Task: estimate the r2SCAN+rVV10 result for a surface Hf atom (bonded to 4 O and 2 F, and to O of the adsorbate; 1.0 Å below the adsorbate-free surface's top heavy atom) beside intact adsorbed H2O on fluorinated monoclinic HfO2(001), with 7.6 bridging F per nm² (coverage 0.95 per nm²) (remark: one of several forms of this termination; the surface is metastable, as it has a lower form).
Answer: smallest bonded Hf–O distance 1.94 angstrom, maximum Hf–O bond length 2.25 angstrom, smallest bonded Hf–F distance 2.10 angstrom, maximum Hf–F bond length 2.16 angstrom and Hf–O bond length to the adsorbate 2.26 angstrom